DFT results

oxygen-vacancy–sulfur complex near the interface of an amorphous HfO2 film on amorphous InGaZn4O7, within non-crystalline InGaZn4O7, 0.6 Å from interface no. 1
functional: TASK
remark: one site in one model; the glass itself may hold the carrier; the passivant doesn't stay bonded at the defect; includes a wider rearrangement of the stack; an unsure charge correction; the same calculation in HSE06 missed its lab check
ε(+6/+4) − E_VBM, a-InGaZn4O7: 0.98 eV